compound & system & functional & remark & mean bond angle at the anions that join octahedra [degrees] & largest deviation of a cell angle from 90° [degrees] \\
\hline
perovskite (CaTiO$_{3}$)_8 containing 1 Ca-site La and 1 Ti-site Sc & SQS, no configurational averaging, zero stress, space group: P1, pseudocubic axes: a ≤ b ≤ c & r²SCAN+rVV10 & not checked against measurements; the perovskite cell's tilts and polarity may come from its cation order & 153.9 & 1.0 \\
perovskite CaTiO3 with 4 Na for Ca and 4 Nb for Ti in 8 formula units & one quasi-random cell, stress-free, space group P1, pseudocubic axes a ≤ b ≤ c & PBEsol & not checked against measurements; the perovskite cell's tilts and polarity may come from its cation order & 155.1 & 0.9 \\